Calculated properties

Y<sub>3</sub>Al<sub>5</sub>O<sub>12</sub>(110)/NbFeSb(110) interface by r2SCAN+rVV10 with HSE06 band edges → valence band discontinuity ΔE<sub>v</sub> (positive if higher in Y<sub>3</sub>Al<sub>5</sub>O<sub>12</sub>) -3.56 eV, conduction band discontinuity ΔE<sub>c</sub> (positive if higher in Y<sub>3</sub>Al<sub>5</sub>O<sub>12</sub>) 1.43 eV
PbS(100)/NiO(100) interface by r2SCAN+rVV10 with HSE06 band edges → valence band discontinuity ΔE<sub>v</sub> (positive if higher in PbS) 0.958 eV, conduction band discontinuity ΔE<sub>c</sub> (positive if higher in PbS) -3.23 eV
InSb(110)/hexagonal CdS(11-20) interface by r2SCAN+rVV10 with HSE06 band edges → valence band discontinuity ΔE<sub>v</sub> (positive if higher in InSb) 1.73 eV, conduction band discontinuity ΔE<sub>c</sub> (positive if higher in InSb) -0.372 eV
F-43m AlP(110) on P42/mnm Bi2MgO6(110) by r2SCAN+rVV10 with HSE06 band edges → valence band discontinuity ΔE<sub>v</sub> (positive if higher in AlP) 1.14 eV, conduction band discontinuity ΔE<sub>c</sub> (positive if higher in AlP) 2.34 eV